## rutile TiO2 (space group P42/mnm), Ru on Ti's site, charge +3, spin 1/2, about Cs symmetry, nucleus: O with 3 Ti at 1.93 to 2.03 Å, 3.56 Å from the atom with the most spin, mean of 2 alike
r²SCAN on HSE06 geometries results
remark: in a test radical the isotropic part was over 25% off the all-electron value
isotropic ¹⁷O hyperfine constant A_iso: -1.72 MHz
electron–nuclear dipolar coupling constant T for ¹⁷O (A∥ = A_iso + 2T): -1.91 MHz

## cubic SrTiO₃ (Pm-3m) doped with W on 3.7% of the Ti sites (6.2×10²⁰ cm⁻³), periodic dopants in charge state q = 0, undoped lattice parameters from r2SCAN, w/o SOC
LAK on r²SCAN geometries results
remark: not checked against measurements
Fermi energy above the conduction band edge for jellium doping of the pure host to the same electron density: 0.164 eV

## MgO (space group #225), point defect Li_Mg, charge +1, spin 1, about Cs symmetry, nucleus: O with 6 Mg at 2.08 to 2.14 Å, 2.96 Å from the atom with the most spin, mean of 2 alike
HSE06 hybrid DFT results
remark: HSE06, which gave the structure, may spread the hole too far
isotropic ¹⁷O hyperfine constant A_iso: -0.97 MHz
electron–nuclear dipolar coupling constant T for ¹⁷O (A∥ = A_iso + 2T): -2.99 MHz
quadrupolar coupling constant χ of oxygen-17: -0.86 MHz
electric field gradient asymmetry parameter: 0.43
net spin within the atom's Voronoi cell: 0.034 electrons
PAW-sphere s spin population of the atom: 0.001 electrons

## fluorinated (1̄11) facet of m-HfO₂ carrying 18.3 F per square nanometre, reaction Hf* + 4 F* + 3 Sn(acac)2(g) → Hf vacancy + HfF(acac)3(g) + 3 SnF(acac)(g) at a top Hf atom (originally bonded to 6 F; already out on the surface, 6.3 Å from its lattice site), for a reconstructed variant of the surface, lateral cell area 1.31 nm²
RPBE//r²SCAN+rVV10 results
remark: r2SCAN+rVV10 missed its lab check on which materials etch; the surface has many rebuilt forms, and lower ones may exist; the surface is metastable, as it has a lower form
overall reaction energy per atom removed: 0.18 eV

## a 3-atom W cluster on bare Si0.5Ge0.5(100), with buckled dimers (p(2×2)), lowest form found, including any reaction with the surface
rev-vdW-DF2 results
remark: the same calculation in r2SCAN+rVV10 missed its lab check; may include a change of the surface itself; an atom lies within the surface; it reacts with the surface, and a lower structure may well be missing
island binding energy per atom with respect to well-separated adatoms (> 0 if bound): 1.40 eV
E_f/atom, referenced to the bulk metal: 1.48 eV
energy released per atom on forming the adsorbed cluster from free gas-phase atoms (positive if exothermic): 7.25 eV

## a-In-Zn-O (cation ratio In:Zn = 1:5), In atom (bonded to 4 O; 3.48 Å from the defect) at an O vacancy (charge 0; the missing O was bonded to 2 In and 2 Zn; nearest metals In at 1.5 Å, Zn at 2.0 Å, In at 2.5 Å, Zn at 2.5 Å and Zn at 3.3 Å)
HSE06 on r²SCAN geometries results
remark: such values missed their lab check, which had only other elements; a learned potential made the glass; includes a lasting rearrangement of the glass
C_Q(¹¹⁵In): -118 MHz

## the reaction SiHBr2* → SiBr2* + H* on Si-terminated Mo5Si3(110)
rev-vdW-DF2 results
remark: this method missed its lab check
activation barrier relative to the adsorbed reactant: 0.70 eV

## dried amorphous SiO2, with strained, exposed Si and 1.4 free OH per nm², reaction O-H* + WF6 → O-WF5* + HF (first ligand exchange), 1.45 nm² cell
HSE06-D3(BJ)//r²SCAN+rVV10 with a ωB97M-V cluster correction results
remark: not checked against measurements; one patch of a glass that a learned potential made
E_rxn (non-interacting reactants to non-interacting products): -0.36 eV
energy of the adsorbed products relative to the separated reactants, prior to desorption: -0.79 eV
energy required to desorb the gaseous product: 0.43 eV

## zinc-blende GaAs (space group F-43m), N on As's site next to O on As's site, charge +1, Cs symmetry, local vibrational mode: the 4th highest of 6, shared by the defect's N and O
r2SCAN meta-GGA results
harmonic wavenumber shift Δν for ¹⁵N-for-¹⁴N substitution at the defect's nitrogen atom: -10.4 1/cm
harmonic ¹⁶O → ¹⁸O isotope shift for the defect O atom: -16.5 1/cm

## 3C-SiC (space group #216), nearest-neighbor P_Si–Hᵢ pair, 3C polytype, charge +1, spin 1/2, about C3v symmetry, nucleus: Si with 4 C at 1.87 to 1.92 Å, 3.15 Å from the atom with the most spin, mean of 6 alike
HSE06 hybrid DFT results
remark: this charge is never the stable one; the isotropic part lacks core polarization
²⁹Si isotropic hyperfine coupling constant: -7.35 MHz
axial component b of the ²⁹Si hyperfine tensor (A∥ = a + 2b): -1.55 MHz

## Mo (space group #229), atomic Si_ads on the (110) face, Si adsorbed in the middle of the terrace on unreconstructed vicinal (5 4 1̄), binding to 2 terrace Mo, 11.5 Å wide terraces, one Si every 8.1 Å along the [11̄1] step direction
GGA-PBEsol results
Δz above the unrelaxed top layer of the terrace: 1.83 Å
minimum Si-Mo distance: 2.41 Å

## baddeleyite (ZrO₂), point defect Os_Zr, charge +3, spin 1/2, about C1 symmetry, nucleus: O with 1 Os at 1.94 Å and 3 Zr at 2.28 to 2.49 Å, 1.94 Å from the atom with the most spin
PBEsol on HSE06 geometries results
isotropic ¹⁷O hyperfine constant A_iso: -2.92 MHz
electron–nuclear dipolar coupling constant T for ¹⁷O (A∥ = A_iso + 2T): -15.2 MHz
quadrupolar coupling constant χ of oxygen-17: -5.72 MHz
net spin within the atom's Voronoi cell: 0.092 electrons